amorphous InGaZnO4 of low density (5.53 g/cm³), O atom (bonded to 1 In and 2 Zn; 3.01 Å from the defect) at interstitial H (charge -1; as H on metal; nearest metals Zn at 1.6 Å, In at 2.0 Å, Zn at 3.2 Å, Zn at 3.3 Å and In at 3.7 Å) | HSE06 on r²SCAN geometries (remark: such values missed their lab check; a learned potential made the glass; usually not the lowest form at this charge) | C_Q (e²qQ/h) of ¹⁷O: 3.73 MHz